Calculated properties

A Ce substitutional on Si in tetragonal GeSi3 (space group P-4m2) (chemically ordered alloy, 2g lattice site, coordination shell of 2 Si and 2 Ge with mean radius 2.38 Å) was studied in HSE06 hybrid DFT, where its distance from the Ce atom to its nearest neighbour, Si (charge +1) equals 2.75 Å, its displacement of the Ce atom from the lattice site (charge +1) equals 1.05 Å, its distance from the Ce atom to its nearest neighbour, Si (charge 0) equals 2.77 Å, its displacement of the Ce atom from the lattice site (charge 0) equals 1.02 Å, its distance from the Ce atom to its nearest neighbour, Si (charge -1) equals 2.82 Å and its displacement of the Ce atom from the lattice site (charge -1) equals 1.11 Å.